{"compound": "orthorhombic Cr₃C₂", "space_group": "Cmcm, no. 63", "system": "Mo_Cr (site 2 of 2), 1 in 18", "method": "DFT (PBEsol)", "average DOS within approximately ±0.4 eV of the Fermi level [states/eV per atom]": 0.752}
{"compound": "Ru3Pt4NiAl4", "space_group": "Cm", "method": "HSE06 hybrid DFT", "average DOS within approximately ±0.4 eV of the Fermi level [states/eV per atom]": 0.493}
{"compound": "Sr2AuZn4Ge3", "space_group": "C222", "system": "La substituting for Sr, 1 in 6", "method": "HISS", "average DOS within approximately ±0.4 eV of the Fermi level [states/eV per atom]": 0.231}
{"compound": "triclinic HfSn₂S₂Te₃Se", "space_group": "P1, no. 1", "method": "HISS", "average DOS within approximately ±0.4 eV of the Fermi level [states/eV per atom]": 0.251}
{"compound": "tetragonal Hf₄ZrCu", "space_group": "P4/mmm, no. 123", "method": "r2SCAN meta-GGA", "average DOS within approximately ±0.4 eV of the Fermi level [states/eV per atom]": 0.981}
{"compound": "rhombohedral Ag₂CuAl₂", "space_group": "R3m, no. 160", "system": "v_Ag[0] (next to 9 Ag and 3 Cu), 35-atom cell", "method": "HSE06 hybrid DFT", "average DOS within approximately ±0.4 eV of the Fermi level [states/eV per atom]": 0.265}
{"compound": "Y3C", "space_group": "Immm", "method": "r2SCAN meta-GGA", "average DOS within approximately ±0.4 eV of the Fermi level [states/eV per atom]": 1.026}
{"compound": "trigonal TiV₃C₂P₂", "space_group": "P3m1, no. 156", "method": "SOGGA11", "remark": "doubtful: the average over energy may be far from the value at the Fermi level itself, and can even change the other way", "average DOS within approximately ±0.4 eV of the Fermi level [states/eV per atom]": 0.412}